Formula & Space group & System & Method & Remark & Highest zone-center phonon frequency [cm-1] \\
\hline
MoN & P6$_{3}$/mmc & biaxial ε$_{∥}$ = -1.2%, (11$\bar{2}$0) plane & SevenNet-0 (machine-learned potential) & without LO-TO splitting & 525 \\
TaPdTe$_{3}$S & P3m1 & - & rVV10 & without LO-TO splitting & 266 \\
SiGe$_{5}$P$_{6}$ & Cm & - & rVV10 & without LO-TO splitting & 443 \\
InBiTe$_{2}$ & R3m & - & PET-OMAD-S (machine-learned potential) & without LO-TO splitting & 117 \\
BaCaZnBi2 & Cmc21 & +1% biaxial strain in the (001) plane & PBEsol & without LO-TO splitting & 215 \\
Ti2Ru3 & I4/mmm & - & PET-OMat-S (machine-learned potential) & without LO-TO splitting & 324 \\
MgZrRu$_{4}$ & F$\bar{4}$3m & +3% biaxial strain parallel to (001), zero out-of-plane strain & PBEsol & without LO-TO splitting & 278 \\
HfIr$_{2}$Ga & I4/mmm & biaxial ε$_{∥}$ = -0.8%, (001) plane & r2SCAN & without LO-TO splitting & 202 \\
Ba$_{3}$Ga$_{2}$O$_{6}$ & I4/mmm & cell parameters taken from Sr$_{3}$Ga$_{2}$O$_{6}$ & SevenNet-0 (machine-learned potential) & without LO-TO splitting & 643 \\
TiMo2Pt & P42/mmc & - & MACE-MPA-0 (machine-learned potential) & without LO-TO splitting & 228 \\
ScPtCuIn & F$\bar{4}$3m & cell parameters taken from ScPtPdIn & MACE-MPA-0 (machine-learned potential) & without LO-TO splitting & 185 \\
Mo6Mn4CoPd & I4/mmm & on the lattice of V6Mn4CoPd & PBEsol & without LO-TO splitting & 371 \\